Y2PtAu3 [Pmm2] by DFT-r2SCAN -> volume 21.4 Å³ per atom
La3Ga8Al3 [Immm] by DFT-r2SCAN -> volume 20.3 Å³ per atom
Tl3Sc2SbSe6 [C2/m] by r²SCAN+rVV10 -> volume 26.6 Å³ per atom
Ti2AuN [Cmcm] by DFT-r2SCAN -> volume 13.3 Å³ per atom